First-principles data

cristobalite-like GeSe2 in I-42d, Ce on Ge's site | DD-RSH-CAM (remark: this charge state isn't settled) | shortest Ce–Se separation, defect charge +1: 2.76 Å | Ce off-site displacement, q = +1: 2.48 Å | shortest Ce–Se separation, defect charge -1: 2.80 Å | Ce off-site displacement, q = -1: 1.06 Å | shortest Ce–Se separation, defect charge -3: 2.85 Å | Ce off-site displacement, q = -3: 0.26 Å